orthorhombic ordered Zr0.5Ti0.5Si (Pmn21) by PBE => density of states within about 0.4 eV of the Fermi energy 0.386 states/eV per atom
trigonal CSi3 (P3m1) by SCAN (remark: doubtful) => density of states within about 0.4 eV of the Fermi energy 0.122 states/eV per atom
rhombohedral Si7C3Ge4 (R3m) by PBE+D3 => density of states within about 0.4 eV of the Fermi energy 0.105 states/eV per atom
orthorhombic ordered LaAl1.5In0.5 (Pmm2), Hg_Al (next to 3 Al), 1 in 12 by PBEsol => density of states within about 0.4 eV of the Fermi energy 0.593 states/eV per atom
monoclinic ordered Hf0.6Zr0.4N (C2/m), Hf_Zr[0], 30-atom cell by PBEsol => density of states within about 0.4 eV of the Fermi energy 0.313 states/eV per atom
monoclinic hafnium zirconium carbide (Hf5ZrC6) (C2/m) by optB88-vdW => density of states within about 0.4 eV of the Fermi energy 0.143 states/eV per atom
tetragonal In3P2As (I4/mmm) by AM05 => density of states within about 0.4 eV of the Fermi energy 0.497 states/eV per atom
cubic molybdenum antimonide (Mo3Sb7) (Im-3m), As_Sb (7-fold site), 1 in 28 by LDA (remark: doubtful) => density of states within about 0.4 eV of the Fermi energy 0.700 states/eV per atom
monoclinic titanium platinum silicide (TiPt3Si4) (Pm) by r2SCAN+SOC => density of states within about 0.4 eV of the Fermi energy 0.444 states/eV per atom
tetragonal tantalum niobium nitride (TaNbN) (P4/nmm) by r2SCAN+SOC => density of states within about 0.4 eV of the Fermi energy 0.559 states/eV per atom
trigonal Y-Hf-Zr compound YHfZr2 (P3m1), V_Zr[0] (site 2 of 6), 48-atom cell by PBE => density of states within about 0.4 eV of the Fermi energy 1.162 states/eV per atom
Si5C (P3m1), N substituting for C, 1 in 4 by r²SCAN => density of states within about 0.4 eV of the Fermi energy 0.133 states/eV per atom
GeSi4C (Imm2), neutral Si vacancy (site 4 of 4), 30-atom cell by LDA => density of states within about 0.4 eV of the Fermi energy 0.181 states/eV per atom
hexagonal ordered Ta0.5Nb0.5SeTe (P-6m2), Bi_Se, 1 in 8 by r2SCAN+rVV10 (remark: doubtful) => density of states within about 0.4 eV of the Fermi energy 0.773 states/eV per atom
A15 Mo3Al (Pm-3n) by PBEsol => density of states within about 0.4 eV of the Fermi energy 0.429 states/eV per atom
TaNb7C2N2 (Pm) by LDA => density of states within about 0.4 eV of the Fermi energy 0.433 states/eV per atom